Computed values

| formula | case | functional | remark | switching barrier [meV per 10-atom cell] |
|---|---|---|---|---|
| CuBiP2Se6 monolayer, CuInP2S6 structure type | uniform polarization reversal at fixed lattice | r²SCAN | not checked against measurements | 99.79 |
| AgLaP2Se6 monolayer, CuInP2S6 structure type | uniform polarization reversal at fixed lattice | r2SCAN+rVV10 | not checked against measurements | 110.17 |
| CuInP2Se6 monolayer, CuInP2S6 structure type | at -2% biaxial strain, uniform polarization reversal at fixed lattice | r2SCAN+rVV10 | not checked against measurements | 59.25 |